Calculations on Rh(CH₂CHCH₂)(CO)* → Rh(CH₂CHCH₂)* + CO* on Si-terminated RhSi(011) (MnP-type, b < a < c) with optB88-vdW//rev-vdW-DF2 (remark: the same calculation in rev-vdW-DF2 missed its lab check; only an estimate, as no saddle converged) yield an activation barrier from the adsorbed reactant of 1.37 eV. With r2SCAN on r2SCAN+rVV10 geometries, we obtain for the reaction Si-O + H2O → Si-OH + H-O of one molecule with one Si-O bond in La₂Si₂O₇ (amorphous) (arithmetic mean across 3 typical bonds) (remark: barely checked against measurements; a learned potential made the glass; probably about 0.2 eV too low, to judge by coupled cluster on molecules; the search is unsure in glasses with a metal; at some sites the attacked bond doesn't fully break; a higher saddle may lie on the way; at some sites a higher saddle may lie on the way; at some sites it includes the molecule's move from another atom, where it may react more easily) an activation barrier (from the molecule's lowest state beside the bond) of 1.36 eV. Calculations on the complex formed by a hydrogen interstitial and aluminum-site magnesium (Hᵢ–Mg_Al) in wurtzite AlN (q = 0) with r2SCAN yield a Bader charge of N (one atom 0.5 Å from the defect's centre) of -2.09 e, a Bader charge of Al (mean over 3 atoms 2.1 Å from the defect's centre) of 2.40 e, a Bader charge of N (one atom 2.9 Å from the defect's centre) of -2.37 e, a Bader charge of N (mean over 2 atoms 3.0 Å from the defect's centre) of -2.37 e, a Bader charge of N (mean over 2 atoms 3.2 Å from the defect's centre) of -2.40 e and a Bader charge of N (one atom 3.3 Å from the defect's centre) of -2.39 e. Calculations on H2S adsorbed on bare NiSi(010), in the setting Pnma, whose b is the shortest axis (coverage 0.89 per nm², intact) with RPBE (remark: the thin slab distorts; the surface is metastable, as it has a lower form; at best metastable, as a reacted form is lower in r2SCAN+rVV10; a bond of the surface opens) yield a shortest bond from adsorbate S to surface Ni of 2.22 Å. Calculations on the band of the Si-O stretch of OH bonded to Si (mixed with the bend of OH bonded to Si; motion of the slab's own bonds; one mode per cell) on a-SiO₂ with OSi(CH3)3 and OH surface densities of 2.1 and 2.1 nm⁻² (cell area 1.5 nm²) with PBEsol (remark: such values missed their lab check in r2SCAN+rVV10; one small patch, and a learned potential made the glass) yield a harmonic wavenumber of 901 cm-1. Calculations on an O vacancy near the interface of amorphous SiO2 on amorphous InGaZnO4 (1.3 Å into the amorphous InGaZnO4 from interface 1, at a site bonded to 1 Ga + 2 In, Fermi level at the VBM of amorphous InGaZnO4, against O2 molecules) with HSE06 (remark: one site in one model; not converged with the cell's size; a lower structure may be missing; not checked against measurements) yield a formation energy (charge +2) of -1.97 eV. With rev-vdW-DF2 with HSE06 band edges, we obtain for a potassium interstitial (Kᵢ) in 4H-SiC (P6₃mc, no. 186) (Δμi = 0 for all elements, relative to the elemental phases) (remark: a lower state may be missing; not checked against measurements) a formation energy with Fermi level in mid gap of 11.60 eV and a most stable charge with Fermi level in mid gap of 1 e. With r2SCAN, we obtain for a missing oxygen atom (v_O) in bixbyite In₂O₃ (N↑ − N↓ equivalent to 0 μB at q = +2 and 1 μB at q = +1) (remark: one charge would lose its carrier to a band; the host also self-traps holes; such energies were too low in their lab check) a vertical emission energy if radiative (hole capture at charge +1) of 1.27 eV. With HSE06 (relaxed in HSE06), we obtain for H_i in low-density a-InGaZnO₄ (ρ = 5.53 g/cm³) (remark: a learned potential made the glass; not checked against measurements; the RPA puts such levels lower in energy; some of its traps are shallow in r2SCAN, and may ionise in a larger cell) a standard deviation over samples of the transition level (+1/-1, between each charge's most stable site) of 0.13 eV. Calculations on a polar o-phase (Pca21) Hf₀.₅Zr₀.₅O₂ (110) film with 8 layers of metal ions and vacuum on both sides (c as the polar axis, Hf layers alternating with Zr layers, each surface carrying 1 adsorbed HF per 37 Å²) with one-shot HSE06 on r2SCAN+rVV10 orbitals and geometries (remark: not checked against measurements; sensitive to the arrangement of H; the k-mesh can miss a band edge) yield an ionisation energy (mean of both faces) of 8.22 eV, an electron affinity (mean of both faces) of 2.49 eV and a calculated band gap (counting any surface states) of 5.74 eV. Calculations on layered hexagonal Al₀.₈₃Sc₀.₁₇N alloyed with Ga (16.7% of the cation sublattice), flat layers imposed (unstressed, disorder represented by a single Al₃₂Sc₈Ga₈N₄₈ quasirandom cell) with r2SCAN yield a lattice constant a of 3.368 Å and a lattice constant c of 4.297 Å. With transition-state theory on r2SCAN+rVV10, we obtain for HfCl4 adsorbed on a full inhibitor layer of (dimethylamino)dimethyl(octyl)silane (bound by SiMe2(nOct)(NMe2) → SiC12H28N* + ½ H2; 1.3 per nm²) on clean Cu(111) (1.48 nm² supercell) (remark: not checked against measurements; with estimated vibrations) a log10 of the rate constant of molecular desorption in s⁻¹ (150 °C) of 12.6. Calculations on the gas-phase reaction SeH(NHMe) → SeH + NHMe with PBE0-D3(BJ) yield a Se-N distance to the leaving ligand in the reactant of 1.837 Å, a total Wiberg-Mayer bond order to the leaving ligand of 0.98, a relaxed force constant of the bond that breaks of 287 N/m, a Bader charge on the leaving ligand in the reactant of -0.32 e and an electronic dissociation energy to unrelaxed fragments of 244 kJ/mol. With DD-PBE0, we obtain for nitrogen incorporated in place of oxygen in an amorphous In-Ga-O network (In-to-Ga ratio of 1 to 1) (site: O, original bonds: O–Ga 1.88 Å, O–Ga 1.93 Å, O–In 2.17 Å) (remark: a learned potential made the glass; not checked against measurements, and a related check on crystals missed; one site in one model) a transition level below conduction band (+1/-1) of 1.01 eV and a transition level above valence band (+1/-1) of 2.77 eV. Calculations on the dissociation of IrCl(CO) into Ir(CO) and Cl in the gas phase with PBE0-D3(BJ)//ωB97X-D3(BJ) (remark: not checked against measurements) yield a bond dissociation energy at 0 K of 3.51 eV. With PBE0-D3(BJ), we obtain for gaseous CH3CH2I a dipole moment of 2.06 D, a HOMO energy of -7.22 eV, a calculated HOMO-LUMO gap of 6.39 eV, a zero-point energy of 172.2 kJ/mol and a standard entropy at 298 K of 294 J/(mol K). With ωB97M-V//ωB97X-D3(BJ), we obtain for the gas-phase dissociation AlMe2(NCO)⁺ → AlMe2 + NCO⁺ (remark: not checked against measurements) a dissociation energy at 0 K of 7.74 eV. With RPBE//rev-vdW-DF2, we obtain for the reaction B2* → 2 B* on Ru/Si-terminated CsCl-type RuSi(110) (remark: not checked against measurements) a reaction energy (each species adsorbed separately) of 0.57 eV. With rev-vdW-DF2, we obtain for the band of the bend of SiH bonded to three Si (mixed with the bend of H bonded to Ge and Si; 2 modes per cell) at the reacting site after the step GeH3* → GeH* + H2(g) (at two bonded surface atoms (Si-GeH3 and Si-H)) on Si(110) with adsorbed H covering the rest of the surface (cell area 1.3 nm²) (remark: not checked against measurements; the product may have lower forms) an infrared intensity (per cell, field normal to the surface) of 1.1 km/mol. With LAK + Boltzmann transport with a constant mean free path, we obtain for GaTa4Se8 (F-43m) (r2SCAN structure) (remark: not checked against measurements) a transverse orbital magnetoresistance Δρ/ρ (averaged over three axes, with field times mean free path at 100 T nm) of 0.86 %, a transverse orbital magnetoresistance Δρ/ρ (averaged over three axes, with field times mean free path at 1000 T nm) of 30 %, a longitudinal orbital magnetoresistance Δρ/ρ (averaged over three axes, with field times mean free path at 100 T nm) of 0.20 % and a longitudinal orbital magnetoresistance Δρ/ρ (averaged over three axes, with field times mean free path at 1000 T nm) of 3.0 %. Calculations on asymmetric Σ23 high-angle grain boundary of bcc Mo, (5 1̄4 3)/(5̄ 1̄3 6), 40.5°, hosting an O interstitial (site ranked 27 of 86 by stability with a machine-learned interatomic potential (1 = most stable), 0.66 solute atoms/nm²) with r2SCAN (remark: not checked against measurements) yield a segregation energy from its most stable site in bulk Mo (negative if bound) of -2.01 eV. Calculations on a Zn atom (bonded to 5 O at 1.93 to 2.32 Å) in amorphous In-Ga-Zn oxide (In:Ga:Zn = 1:1:2) (defect-free, quenched sample 6) with HSE06 on r2SCAN geometries (remark: such values missed their lab check; a learned potential made the glass) yield a quadrupole coupling C_Q of ⁶⁷Zn of -24.0 MHz. With HSE06-D3(BJ)//r2SCAN+rVV10, we obtain for the reaction O-H* + Ru(dmpd)2 → O-Ru(dmpd)* + Hdmpd (Ru(dmpd)2 = bis(2,4-dimethylpentadienyl)ruthenium) on amorphous HfO2 with 6.7 OH per nm² (1.19 nm² cell) (remark: r2SCAN+rVV10 missed its lab check on barriers; an approximate top, which may be no true saddle; one patch of a glass that a learned potential made; the saddle may be that of another motion) an activation barrier (from the adsorbed state) of 1.68 eV and a transition-state energy (relative to the separated reactants) of -0.04 eV. Calculations on the gas-phase dissociative electron attachment e⁻ + In(MeCp)Me → InMe⁻ + MeCp with B2GP-PLYP-D3(BJ)//ωB97X-D3(BJ) (remark: not checked against measurements) yield a thermochemical threshold energy at 0 K of 1.08 eV.